amorphous Ga-Zn oxide (Ga:Zn = 5:1), Ga atom (bonded to 5 O; 3.12 Å from the defect) at an O vacancy holding one H (charge +1; as H on metal; the missing O was bonded to 3 Ga; nearest metals Ga at 1.8 Å, Ga at 2.0 Å, Ga at 2.0 Å, Zn at 3.2 Å and Ga at 3.4 Å) by HSE06 on r²SCAN geometries (remark: such values missed their lab check; a learned potential made the glass; includes a lasting rearrangement of the glass) → quadrupole coupling C_Q of ⁷¹Ga 7.7 MHz
amorphous GaF3, reaction Ga* + 3 F* + 2 SiCl4(g) → Ga vacancy + GaFCl2(g) + 2 SiFCl3(g) at a top Ga atom (originally bonded to 5 F), 1.39 nm² cell by HSE06-D3(BJ)//r²SCAN+rVV10 (remark: r2SCAN+rVV10 missed its lab check on which materials etch; one site of one small amorphous model) → overall reaction energy per atom removed 0.99 eV
reaction Ru(dmbd)(CO)3(g) + 3 HCHO(g) → Ru(s) + CH3CCH(g) + 3 C2H4(g) + 3 CO2(g), dmbd: 2,3-dimethylbutadiene by RPBE//rev-vdW-DF2 (remark: this method missed its lab check, putting depositions too far uphill) → electronic reaction energy -1.00 eV, reaction free energy with each gas at 1 bar (200 °C) -2.99 eV, reaction free energy with each gas at 1 bar (300 °C) -3.39 eV, reaction free energy with each gas at 1 bar (400 °C) -3.78 eV
Ir in Fm-3m, No. 225, W diffusion by exchange with a vacancy, on Ir's site, paired with a vacancy of Ir by RPBE on r²SCAN geometries (remark: the same calculation in r2SCAN missed its lab check on differences between solutes) → activation energy of diffusion with equilibrium vacancies 4.45 eV, activation energy of diffusion at a fixed vacancy concentration 2.97 eV